- tetragonal lead diiodide (P4₂/mnm): hybrid DFT (HSE06) theoretical E_gap 2.5 eV [experiment: PbI2 (hexagonal, P-3m1): band gap = 2.57 eV]
- K2TiF6 (P-3m1): DFT (PBE) theoretical E_gap 4.9 eV
- monoclinic Ba₂BeH₆ (C2), start: HSE06: GW (G0W0 from HSE06) theoretical E_gap 5.2 eV
- orthorhombic TlLuF₄ (Pmc2₁): hybrid DFT (HSE06) theoretical E_gap 4.6 eV
- LiCaC2N (Cm), no spin: DFT (r2SCAN) theoretical E_gap 2.6 eV
- LaHBr2 (P63/mmc): DD-r2SCANH with spin-orbit coupling theoretical E_gap 5.9 eV
- Ba2TiPoO6 (R-3): r2SCANh theoretical E_gap 3.2 eV
- Pd2IBr3 (Cc): HSE06+D3 theoretical E_gap 1.8 eV
- orthorhombic SrBi₂S₄ (Pnma): DD-r2SCANH with spin-orbit coupling theoretical E_gap 1.5 eV
- monoclinic Ru₂Rh₄Pt₃B (C2/m): DFT (r2SCAN) theoretical E_gap 0.0 eV
- orthorhombic Cs₂MgI₂Br₂ (Pnma): r2SCAN+rVV10 theoretical E_gap 4.2 eV
- tetragonal GdZnCl₅ (P4/n): DFT (r2SCAN) theoretical E_gap 3.8 eV
- hexagonal LiCaSb (P6₃/mmc): hybrid DFT (HSE06) theoretical E_gap 1.0 eV
- cubic Cs₂InGaBr₆ (Fm3̄m): an optimally tuned hybrid with spin-orbit coupling theoretical E_gap 2.1 eV
- hexagonal NdTa₃S₆ (P6₃22): DFT (PBE) (remark: 4f levels left out) theoretical E_gap 0.4 eV
- Na4SiO4 (P-43n): hybrid DFT (HSE06) theoretical E_gap 5.5 eV